Computed values

Within DFT (PBEsol), SnNi4 [R-3m] is found to have a net spin moment of 0.33 Bohr magnetons per atom.
Within EAM (force field), Ag5Al4 [Immm] (+2.4% biaxial strain in the (010) plane) is found to have an average volume per atom of 17.2 Å³ per atom.
Within r2SCAN meta-GGA, NbMoWPt2Si6 [P1] (P1 order with 0% unlike pairs) is found to have a total energy with respect to the Cm-ordered phase of -1.764 meV atom⁻¹.
Within GAM, Cu2LuLaO4 [P-3m1] (remark: without LO-TO splitting) is found to have a highest phonon wavenumber at q = 0 (without LO–TO splitting) of 658 cm⁻¹.
Fe3GaBa2O8 [P3] was studied in PBEsol+SOC (remark: not the ground state), where its net spin moment equals 1.07 Bohr magnetons per atom.
MoHf2Cd [P4/mmm] was studied in DFT-LDA, where its average volume per atom equals 18.6 Å³ per atom.
Within r2SCAN meta-GGA, CdNi4Hf [F-43m] is found to have an average volume per atom of 13.1 Å³ per atom.
Within r2SCAN meta-GGA, InAlSe2 [I-42d] (at 2 GPa) is found to have an average volume per atom of 26.0 Å³ per atom.
Within SevenNet-0 (machine-learned potential), ordered Cd0.875Mg0.125S0.75Se0.25 [P3m1] is found to have a stiffness matrix element C44 of 12.28 GPa, a Poisson's ratio (Voigt–Reuss–Hill average) of 0.371, an isotropic aggregate V_P of 3.874 km/s, an aggregate shear-wave velocity V_S of 1.756 km/s and a Θ_D (elastic) of 197.0 K.
Within DFT (PBEsol), TlAl5Zr12N6 [P-62m] is found to have a formation energy from the elements of -1.21 eV atom⁻¹.
Within r2SCAN meta-GGA, Hf3Ba4O10 [I4/mmm] (uniaxial [001] strain of -2%) (remark: doubtful) is found to have a hole effective mass (harmonic mean over directions) of 1.487 m_e.
GeSiC2 [R3m] was studied in GFN1-xTB (tight binding), where its computed E_gap equals 0.00 eV.
Co2Pt2PdNi [P4mm] was studied in MACE-MPA-0 (machine-learned potential), where its formation energy from the elements equals -0.05 eV atom⁻¹.
Within DFT (PBEsol), Pd2PtFe2Mn [P2/m] (remark: not the ground state) is found to have a formation energy from the elements of -0.10 eV atom⁻¹.
Hg3RhHf2 [P4mm] was studied in optB86b-vdW, where its computed E_gap equals 0.00 eV.
Within PET-OMAD-S (machine-learned potential), ordered Hf0.5Ti0.5VGe [Cmcm] is found to have a modulus of rigidity (Hill average) of 61.38 GPa, an E_VRH of 162.3 GPa, a highest Γ-point phonon frequency of the simulation cell of 310.5 cm⁻¹, a total energy with respect to the I4mm-ordered phase of 2.939 meV atom⁻¹, a Poisson's ratio (Voigt–Reuss–Hill average) of 0.322 and an isotropic aggregate V_P of 5.250 km/s.
Fr2NaLiSe2 [P-4m2] (+1.5% uniaxial strain along [100]) was studied in PET-MAD-S 1.6 (machine-learned potential), where its average volume per atom equals 32.9 Å³ per atom.
Within r2SCAN meta-GGA, TiSn3S4Te4 [C2] (+1.5% biaxial strain in the (100) plane) is found to have an average volume per atom of 28.4 Å³ per atom.
Within r2SCAN meta-GGA, Mg4KPAs2 [P4/mmm] (at a pressure of 4 GPa) is found to have an average volume per atom of 22.2 Å³ per atom.
NiCoCaGe2 [I-4m2] ((001) biaxial strain, ε = -2%) was studied in DFT (PBEsol), where its net spin moment equals 0.08 Bohr magnetons per atom.
Within DFT (PBEsol), NiPt2Co2 [Imm2] ((001) biaxial strain, ε = -2.25%) is found to have a largest Ni–ligand distance in the first coordination shell of 3.069 Å and a strain along the (001) plane normal of 2.665 %.
Within HSE06+D3(BJ), VBiSe4 [C2/m] is found to have a computed E_gap of 0.00 eV.
AlRh3Gd2 [R-3m] (at a pressure of 2.5 GPa) was studied in rVV10+U, where its DOS within ~0.2 eV of E_F equals 0.464 states/eV per atom, its spin polarisation in the vicinity of the Fermi level equals 12.76 % and its maximum local spin moment equals 7.135 Bohr magnetons.
AlIn2N2As [P3m1] was studied in DFT (PBEsol) (remark: doubtful: it includes the strain energy of another functional's geometry), where its formation energy from the elements equals -0.25 eV atom⁻¹.